r²SCAN+rVV10 gives monoclinic Al(HPO$_4$)(H$_2$PO$_4$)·H$_2$O (P2$_1$/c) a G of 36.8 GPa, a Young's modulus (Y) of 89.8 GPa, a Poisson's ratio ν of 0.22, a mass density of 2.58 g/cm3, a hydrostatic bulk modulus of 50.1 GPa and a universal elastic anisotropy (A$_U$) of 0.71.
r2SCAN meta-GGA gives tetragonal BiO$_8$Si$_2$Zr (I$\bar{4}$m2) a G of 81.9 GPa, a Young's modulus (Y) of 214 GPa, a Poisson's ratio ν of 0.31, a mass density of 5.76 g/cm3, a hydrostatic bulk modulus of 183 GPa and a universal elastic anisotropy (A$_U$) of 1.5.
r2SCAN meta-GGA gives tetragonal Hf-Ti-Rh compound HfTi$_2$Rh$_3$ (P4/mmm) a G of 53.0 GPa, a Young's modulus (Y) of 146 GPa, a Poisson's ratio ν of 0.38, a mass density of 10.4 g/cm3, a hydrostatic bulk modulus of 198 GPa and a universal elastic anisotropy (A$_U$) of 0.25.
r²SCAN+rVV10 gives monoclinic K$_2$NdP$_2$S$_7$ (P2$_1$/c) a G of 11.6 GPa, a Young's modulus (Y) of 30.2 GPa, a Poisson's ratio ν of 0.30, a mass density of 2.81 g/cm3, a hydrostatic bulk modulus of 23.7 GPa and a universal elastic anisotropy (A$_U$) of 1.4.
r2SCAN meta-GGA gives triclinic BLi$_3$O$_8$P$_2$ (P$\bar{1}$) a G of 36.6 GPa, a Young's modulus (Y) of 93.6 GPa, a Poisson's ratio ν of 0.28, a mass density of 2.64 g/cm3, a hydrostatic bulk modulus of 65.3 GPa and a universal elastic anisotropy (A$_U$) of 2.0. Measurements on BLi3O8P2 (P-1) find a density of 2.637 g/cm³ (triclinic, X-ray density).
r²SCAN+rVV10 predicts that hexagonal La$_4$P$_3$Te (P6$_3$/mmc) has a G of 41.6 GPa, a Young's modulus (Y) of 105 GPa, a Poisson's ratio ν of 0.26, a mass density of 5.52 g/cm3, a hydrostatic bulk modulus of 73.1 GPa and a universal elastic anisotropy (A$_U$) of 0.25.
r2SCAN meta-GGA predicts that SrRh2InGe (P4/nmm) has a G of 40.1 GPa, a Young's modulus (Y) of 107 GPa, a Poisson's ratio ν of 0.34, a mass density of 7.94 g/cm3, a hydrostatic bulk modulus of 108 GPa and a universal elastic anisotropy (A$_U$) of 0.17.
r2SCAN meta-GGA gives VNi4Ge (C2/m) a G of 74.6 GPa, a Young's modulus (Y) of 201 GPa, a Poisson's ratio ν of 0.35, a mass density of 8.83 g/cm3, a hydrostatic bulk modulus of 219 GPa and a universal elastic anisotropy (A$_U$) of 1.8.
r2SCAN meta-GGA gives orthorhombic Ir-In-Sn compound IrInSn$_2$ (Cmcm) a G of 42.2 GPa, a Young's modulus (Y) of 112 GPa, a Poisson's ratio ν of 0.32, a mass density of 10.5 g/cm3, a hydrostatic bulk modulus of 105 GPa and a universal elastic anisotropy (A$_U$) of 0.43.
r2SCAN meta-GGA predicts that tetragonal silver iron sulfide (AgFeS$_2$) (I$\bar{4}$2d) has a G of 16.2 GPa, a Young's modulus (Y) of 44.9 GPa, a Poisson's ratio ν of 0.39, a mass density of 4.55 g/cm3, a hydrostatic bulk modulus of 66.0 GPa and a universal elastic anisotropy (A$_U$) of 0.40. In the lab, it shows a density of 4.53 g/cm³ (chalcopyrite).
r2SCAN meta-GGA gives triclinic Nb-W-Mo compound Nb$_3$W$_2$Mo$_2$ (P$\bar{1}$) a G of 89.2 GPa, a Young's modulus (Y) of 238 GPa, a Poisson's ratio ν of 0.34, a mass density of 12 g/cm3, a hydrostatic bulk modulus of 241 GPa and a universal elastic anisotropy (A$_U$) of 0.52.
r2SCAN meta-GGA gives ScTi3C2S2 (P3m1) a G of 132 GPa, a Young's modulus (Y) of 317 GPa, a Poisson's ratio ν of 0.20, a mass density of 4.39 g/cm3, a hydrostatic bulk modulus of 173 GPa and a universal elastic anisotropy (A$_U$) of 0.03.